DFT results

According to PBEsol, In1 O3 Sc1 in #161 (-1% biaxial strain in the (10-10) plane) has a volume of 12.0 Å³ per atom.
At the PET-MAD-S 1.6 (machine-learned potential) level, Bi1 La2 Pd2 in #127 shows a formation energy of -1.01 eV per atom.
According to PET-OMat-S (machine-learned potential), Au5 Sb1 in #155 has a shear modulus (Hill average) of 17.36 GPa, a Young's modulus (Hill average) of 49.59 GPa, an elastic constant C11 of 132.0 GPa, an elastic constant C12 of 99.51 GPa, an elastic constant C13 of 109.3 GPa and an elastic constant C33 of 141.1 GPa.
At the GW (G0W0 from PBE) level, N2 Na1 Nb1 in #166 shows a computed band gap of 1.62 eV.